Zr-terminated Zr2SnC(0001)/K(110) interface | r2SCAN+rVV10 | work of separation: 0.990 J/m2 | W_adh (upper limit 2 × metal surface energy): 0.265 J/m2 | equilibrium contact angle: 0 deg | film–substrate separation: 3.47 Å
PtSe2(0001)/rhombohedral Al2O3(0001) junction | r2SCAN+rVV10 (remark: this method failed a lab check: work of separation) | work of separation: 0.470 J/m2
KDyS2(10-14)/InP(110) junction | r2SCAN+rVV10 | work of separation: 0.648 J/m2 | minimum atom–atom distance between film and substrate: 2.67 Å | interface dipole barrier: -1.46 eV
NiGe(101)/LaOF(101) junction | r2SCAN+rVV10 (remark: this method failed a lab check: work of separation) | work of separation: 1.02 J/m2
P63/mmc La(0001) on R3m InGaZnO4(11-20) | r2SCAN+rVV10 (remark: this method failed a lab check: work of separation) | work of separation: 3.14 J/m2
ZnO(10-10)/ScNbO4(010) junction | r2SCAN+rVV10 | work of separation: 1.80 J/m2 | minimum atom–atom distance between film and substrate: 1.98 Å | interface dipole barrier: 0.165 eV
MoSi2(110)/Ti2GaC(0001) junction | r2SCAN+rVV10 | work of separation: 4.89 J/m2 | minimum atom–atom distance between film and substrate: 2.49 Å | work function difference (MoSi2 minus Ti2GaC): -0.639 eV
Ni(100)/BaTe(100) junction | r2SCAN+rVV10 (remark: this method failed a lab check: work of separation) | work of separation: 1.49 J/m2